Calculated properties

- Ir3Se2Te4 (C2/m, No. 12), ε_[100] = +1.5%, uniaxial: r2SCAN distance from tellurium to the furthest atom in its first coordination sphere 2.873 Å, average transverse strain -0.470 %
- ordered Ge0.5Si3.5C (Imm2, No. 44), external pressure of 1.5 GPa: HSE06 N(E) within ~0.2 eV of E_F 0.044 states/eV per atom
- Ta4Pd (I4/m, No. 87): PBEsol N(E) within ~0.2 eV of E_F 0.869 states/eV per atom
- Sr2Pt6Sn (C2/m): SOGGA11 formation energy -0.56 eV per atom
- CrRu2 (C2/m, No. 12), under biaxial strain of +2.4% in the (001) plane, other dimensions fixed: BLYP N(E) within ~0.2 eV of E_F 1.099 states/eV per atom
- CsRbIrCl4Br2 (I-4m2): r2SCAN mean atomic volume 30.2 Å^3/atom
- AsSeBr (P3m1): PET-OMat-S+D3(BJ) (machine-learned potential) (remark: without LO-TO splitting) highest optical phonon frequency at Γ 264 1/cm
- ordered Hf0.5Zr0.5C (P4/mmm, No. 123): PET-MAD-S 1.6 (machine-learned potential) (remark: without LO-TO splitting) highest optical phonon frequency at Γ 528 1/cm
- arsenous chloride (R-3, No. 148), external pressure of 6 GPa: HSE06+D3 theoretical minimum direct energy gap 4.429 eV
- Sn4H8N2S2 (C2/c): rVV10 hole effective mass (harmonic mean over directions) 2.110 m_0
- Hf2S2TeSe (Pmc21, No. 26): rev-vdW-DF2 formation energy -1.39 eV per atom
- ZrCrSb (Pnma, No. 62): r2SCAN mean atomic volume 19.9 Å^3/atom